First-principles data

Q: What does transition-state theory on r2SCAN+rVV10 give for the reaction Ru(EtCp)2 → C14H17Ru* + H* (by C-H scission, on the surface's metal atoms; Ru(EtCp)2 = bis(ethylcyclopentadienyl)ruthenium) at a full inhibitor layer of (dimethylamino)dimethyl(octyl)silane (bound by SiMe2(nOct)(NMe2) → SiC12H28N* + ½ H2; 1.1 per nm²), less one molecule per cell, on bare TiN(100) (1.78 nm² cell, gas at 10 Pa) (remark: not checked against measurements; its electronic state is in doubt; with estimated vibrations)?
A: The Arrhenius activation energy at 250 °C, relative to the adsorbed state is 1.39 eV, the log10 of the attempt frequency for reaction from the adsorbed state in s⁻¹ at 250 °C is 13.5, the base-10 logarithm of the unimolecular rate constant from the adsorbed state in s⁻¹ at 250 °C is 0.1, the log10 of the reverse rate constant in s⁻¹ at 250 °C is 4.3 and the log10 of the reactive sticking probability at 250 °C is -6.9.

Q: What does transition-state theory on HSE06-D3(BJ)//r2SCAN+rVV10 give for the reaction Cl* + HfCp(NMe2)3 → NMe2* + Hf(C5H5)Cl(NMe2)2 (HfCp(NMe2)3 = (cyclopentadienyl)tris(dimethylamido)hafnium) on chlorinated monoclinic HfO2(-111), with 2.3 terminal Cl and 6.9 bridging Cl per nm² (1.31 nm² cell, gas at 10 Pa) (remark: r2SCAN+rVV10 missed its lab check on sticking probabilities; includes the strain of a crowded layer)?
A: The log10(r_net / s⁻¹) per site at 150 °C, competing reactions neglected is -18.6, the log10(r_net / s⁻¹) per site at 250 °C, competing reactions neglected is -15.9, the log10(r_net / s⁻¹) per site at 350 °C, competing reactions neglected is -14.0 and the log10(r_net / s⁻¹) per site at 450 °C, competing reactions neglected is -12.6.

Task: estimate the RPBE//r2SCAN+rVV10 result for a full inhibitor layer of butanethiol (bound by BuSH → C4H9S* + ½ H2) on bare Cu(100) (1.01 nm² cell, 5.9 molecules per nm²) (remark: r2SCAN+rVV10 missed its lab check on layers' densities and losses).
Answer: total reaction energy of the layer divided by its number of molecules -0.09 eV

Task: estimate the r2SCAN+rVV10 result for the reaction RuCp2 → C10H9Ru* + H* (by C-H scission; RuCp2 = bis(cyclopentadienyl)ruthenium) on Ru(0001) at full monolayer H* coverage on fcc sites (A = 1.01 nm² per cell) (remark: not checked against measurements).
Answer: ΔE_rxn (separated reactants → adsorbed products, surface annealed) 0.55 eV

Task: estimate the HSE06-D3(BJ)//r2SCAN+rVV10 result for H2 adsorbed on Mo(PhEt)2-exposed amorphous Al2O3 (7.2 OH·nm⁻²) carrying O-Mo(PhEt)(PhEt·H)* from reaction with O-H* (A = 2.22 nm² per cell) (remark: not checked against measurements; one patch of a glass that a learned potential made; the slab has a lower form).
Answer: non-dissociative adsorption energy (negative if bound) -0.08 eV

Q: What does transition-state theory on optB88-vdW//r2SCAN+rVV10 give for the reaction [C4H10O3P]H* + MoF6 → [C4H10O3P]MoF5* + HF at a full inhibitor layer of butylphosphonic acid (bound by BuPO3H2 → PC4H10O3* + ½ H2; 5.4 per nm²) on clean (110) surface of tungsten (cell footprint 1.48 nm², gas pressure set to 10 Pa) (remark: not checked against measurements; an unconfirmed saddle; each molecule is taken to wait as the bound ion; its electronic state is in doubt; the adsorbed precursor is ionized, so this holds only at about one per cell; with estimated vibrations)?
A: The Arrhenius activation energy at 400 °C, relative to the adsorbed state is 1.09 eV and the base-10 logarithm of the unimolecular rate constant from the adsorbed state in s⁻¹ at 400 °C is 3.8.

Task: estimate the transition-state theory on rev-vdW-DF2//r2SCAN+rVV10 result for the reaction Mo(PhEt)2 → Mo(PhEt)* + PhEt (Mo(PhEt)2 = bis(ethylbenzene)molybdenum) on noncrystalline SiO2 with a surface Si-CH3 concentration of 4.1 per nm² (cell footprint 1.45 nm², gas pressure set to 10 Pa) (remark: this method missed its lab check on sticking probabilities; a higher saddle may lie on the way; a lower path may exist; an unconfirmed saddle; from a constrained structure, not a true saddle; may include the release of crowding strain; one patch of a glass that a learned potential made; the slab may have a lower form).
Answer: Arrhenius activation energy at 250 °C, relative to the adsorbed state 1.63 eV, base-10 logarithm of the unimolecular rate constant from the adsorbed state in s⁻¹ at 250 °C -2.0 and log10 of the reactive sticking probability at 250 °C -21.0

Q: What does transition-state theory on ωB97M-V//r2SCAN+rVV10 give for the reaction Ru(cymene)(chd·H)* + H2 → Ru(chd·H)(H2)* + cymene (with the co-reactant's H-H bond parted) on amorphous Si3N4 with 4.3 NH2 and 4.3 NH per nm², carrying the product of N-H* + Ru(cymene)(chd) → N-Ru(cymene)(chd·H)* (cell footprint 1.16 nm², gas pressure set to 10 Pa) (remark: not checked against measurements; a lower path may exist; crowded by its periodic images; its edge-sharing tetrahedra may be unusually reactive; one patch of a glass that a learned potential made; the reference surface relaxed to a lower form; the saddle covers only part of the step; the slab has a lower form; the surface rearranged as it relaxed; with estimated vibrations)?
A: The log10(r_net / s⁻¹) per site at 150 °C, competing reactions neglected is -6.4, the log10(r_net / s⁻¹) per site at 250 °C, competing reactions neglected is -4.7, the log10(r_net / s⁻¹) per site at 350 °C, competing reactions neglected is -3.5 and the log10(r_net / s⁻¹) per site at 450 °C, competing reactions neglected is -2.6.